When orthorhombic In$_{2}$Ir (Fddd) (+1.5% biaxial strain in the (001) plane) is calculated with PET-MAD-S 1.6 (machine-learned potential), the strain energy is 5.753 meV atom⁻¹ and the average of the two in-plane principal stresses (tension taken as positive) is 3.004 GPa. We ran MACE-MPA-0 (machine-learned potential) on trigonal TiGe$_{2}$O$_{6}$ (P$\bar{3}$1m) (remark: without LO-TO splitting) and found that its highest Γ-point phonon frequency is 706 cm^-1.